Simulation summary

Formula; Symmetry; Case; Method; Remark; Result
4H-carborundum; -; complex formed by Mg substituting for Si and B substituting for C, 4H polytype, charge -2, spin 1/2, on the quasi-cubic site of C and the quasi-cubic site of Si, about C3v symmetry, nucleus: C with 3 Si at 1.81 to 1.82 Å and 1 Mg at 2.07 Å, 3.43 Å from the atom with the most spin, mean of 3 alike; DD-PBE0 on HSE06 geometries; -; "isotropic ¹³C hyperfine coupling constant 11.2 MHz; axial component b of the carbon-13 hyperfine tensor (A∥ = a + 2b) 2.62 MHz; net unpaired spin inside the atomic Voronoi polyhedron 0.025 electrons"
hexagonal germanium oxide; -; N substituting for O, N↑ − N↓ equivalent to 2 μB at q = +1 and 1 μB at q = 0; HSE06 + one-dimensional multiphonon theory; "the same atoms are lower as another defect; from an extrapolated curve; near or past the s-wave limit, so it only shows fast capture; such values missed their lab check badly, and real capture can be far faster"; "direct multiphonon hole capture cross-section at room temperature, charge state 0 7.8e-15 cm²; direct multiphonon hole capture cross-section at 150 K, charge state 0 1.2e-14 cm²; direct multiphonon hole capture cross-section at 450 K, charge state 0 5.7e-15 cm²; C_p (300 K, direct multiphonon capture, defect charge q = 0 before capture) 2.9e-08 cm³/s; local Arrhenius activation energy of the cross-section for capturing a hole at charge 0, near 300 K -0.02 eV"
amorphous ternary oxide containing indium and zinc in a mole ratio of 1 to 5; -; "O atom (bonded to 2 In and 2 Zn; 2.65 Å from the defect) at an O vacancy (charge +2; the missing O was bonded to 1 In and 3 Zn; nearest metals Zn at 1.7 Å, Zn at 1.9 Å, Zn at 2.5 Å, In at 2.7 Å and Zn at 3.3 Å)"; DFT-r2SCAN; "such values missed their lab check; a learned potential made the glass; includes a lasting rearrangement of the glass"; "¹⁷O C_Q 1.77 MHz; quadrupolar asymmetry parameter η_Q 0.39"
gas-phase dissociation Cr(C2Me2)(CO)4⁺ → Cr(C2Me2)(CO)3 + CO⁺; -; C2Me2: 2-butyne; ωB97M-V//ωB97X-D3(BJ); "not checked against measurements; far from the other functionals; a ground state's spin is unsure"; D(0 K) 8.74 eV
hydroxylated hexagonal La2O3(0001), with 10.0 OH per nm²; -; "band of the O-H stretch of weakly hydrogen-bonded OH bonded to three La (the higher in wavenumber of 2 such; one mode per cell), 1.2 nm² cell"; r²SCAN+rVV10; "not checked against measurements; one of several forms of this termination"; IR intensity per cell with the field normal to the surface 6.1 km/mol
interstitially incorporated W in amorphous Si3N4; -; q = +3, E_F = E_g/2 above the VBM, average of the lowest-energy sites of all cells; HSE06 on r²SCAN geometries; "not checked against measurements; a learned potential made the glass; the guest binds to a flaw of the glass in some cells; the glass settled further in some cells"; incorporation energy relative to an isolated W atom -2.88 eV
Co_Hf in free-standing monolayer 1T-HfSe2; -; -; rev-vdW-DF2; "depends on the cell's size; a carrier spreads over the cell; such values missed their lab check"; "ε(0/-) − E_v 0.18 eV; E_c − ε(0/-) 0.39 eV; (0/-1) transition level referenced to vacuum -5.51 eV"
Zn0.67Mg0.33O in the zinc blende structure with sodium occupying 8.33% of the cation sites and compensating vacancies at 4.17% of the oxygen sites; -; no applied stress, one SQS realization with cell contents Zn28Mg16Na4O46; r²SCAN+rVV10; not checked against measurements; unit-cell edge length a 4.585 Å
rhodium aluminide (RhAl); Pm-3m, no. 221; under uniaxial tension along [111], all other stress components relaxed; DFT-r2SCAN; "this method missed its lab check; in r2SCAN an instability sets in before the peak"; "tensile σ_ideal (first true-stress peak) 23.3 GPa; ideal strength to Young's modulus ratio 0.075"
monoclinic hafnium dioxide; -; complex formed by W substituting for Hf and Sr substituting for Hf, charge -1, spin 1/2, about C1 symmetry, nucleus: Hf with 7 O at 2.04 to 2.22 Å, 3.39 Å from the atom with the most spin; DFT-HSE06; -; "net unpaired spin inside the atomic Voronoi polyhedron 0.006 electrons; atomic s spin population ρ_s (PAW sphere) 0.001 electrons; d-orbital spin population in the atom's PAW sphere 0.005 electrons"
α-cristobalite SiO2(101) slab bearing 4.9 single silanols (≡Si-OH) per square nanometer of surface; -; band of the Si-O stretch of OH bonded to Hf and Si (one mode per cell) at the reacting site after the step O-HfCl3* + H2O2 → O-HfCl2(OOH)* + HCl (earlier: HfCl4 binds at O-H and loses Cl as HCl), computational cell 1.6 nm² in area; HSE06-D3(BJ); "not checked against measurements; the product may have lower forms; less sure, as it couples to atoms that were held"; IR intensity per cell with the field normal to the surface 35 km/mol
InF3(01-12) slab; -; reaction In* + 3 F* + H2O(g) → In vacancy + InF2(OH)(g) + HF(g) at a top In atom (originally bonded to 6 F), periodic surface cell, 1.17 nm² in area; RPBE//r²SCAN+rVV10; r2SCAN+rVV10 missed its lab check on which materials etch; energy change of the overall reaction per etched atom 3.58 eV